Simulation summary

MS1 predicts that 2H-TaS2 (P63/mmc) (+3% biaxial strain in the (0001) plane) has an electronic density of states near the Fermi level (within about 0.2 eV) of 0.861 states/eV per atom.